TlTbTe2 (R-3m) was studied in PBEsol, with HSE06's band energies, where its momentum relaxation time of electrons equals 21 fs, its electron mobility from full matrix elements, along the best axis equals 46 cm²/(V s), its size of the Seebeck coefficient with 10¹⁸ electrons per cm³, by that model equals 580 μV/K, its electrons' density-of-states mass on HSE06's bands equals 2.72 mₑ, its electron mobility in the basal plane, where the crystal is tetragonal, trigonal or hexagonal equals 46 cm²/(V s) and its weighted electron mobility equals 190 cm²/(V s).

Within PBEsol, with HSE06's band energies, orthorhombic OsTmH$_5$ (Cmcm, orthorhombic) is found to have a momentum relaxation time of electrons of 11 fs, an electron mobility from full matrix elements, along the best axis of 53 cm²/(V s), a size of the Seebeck coefficient with 10¹⁸ electrons per cm³, by that model of 540 μV/K, an electrons' density-of-states mass on HSE06's bands of 2.36 mₑ and a weighted electron mobility, the mobility times the density-of-states mass to the power 3/2 of 110 cm²/(V s).

Ba2Pd(PO4)2 (C2/m) was studied in PBEsol, with HSE06's band energies (remark: not converged), where its momentum relaxation time of electrons equals 2 fs, its electron mobility from full matrix elements, along the best axis equals 3 cm²/(V s) and its weighted electron mobility, the mobility times the density-of-states mass to the power 3/2 equals 36 cm²/(V s).

Within PBEsol, with HSE06's band energies, InSe (R3m) (remark: not converged) is found to have a momentum relaxation time of electrons of 110 fs, an electron mobility from full matrix elements, along the best axis of 2400 cm²/(V s), an electron mobility in the basal plane of 1200 cm²/(V s), a weighted electron mobility, the mobility times the density-of-states mass to the power 3/2 of 66 cm²/(V s) and an electron mobility along c, where the crystal is tetragonal, trigonal or hexagonal of 2400 cm²/(V s).